Computed values

| Compound | Symmetry | Theory | Optical reflectivity R at 450 nm [%] | Optical reflectivity R at 550 nm [%] | Optical reflectivity R at 633 nm [%] | Optical reflectivity R at 650 nm [%] |
|---|---|---|---|---|---|---|
| Sr2CuGe2Si | Fmmm | r2SCAN | 45 | 43 | 42 | 41 |
| Sc3Mg | Immm | r2SCAN | 50 | 59 | 60 | 60 |
| VNi5Ga4 | P4/mmm | r2SCAN | 45 | 45 | 52 | 52 |
| CaY2Al9 | R-3m | r2SCAN | 64 | 63 | 68 | 69 |
| SrRh2Al2 | P4/nmm | r2SCAN | 57 | 59 | 61 | 62 |
| Ni2MnAl | Fm-3m | r2SCAN | 42 | 46 | 44 | 44 |
| B20 PtAl | P213 | r2SCAN | 50 | 48 | 50 | 51 |
| La8RuAu2 | C2/m | r2SCAN | 57 | 62 | 63 | 63 |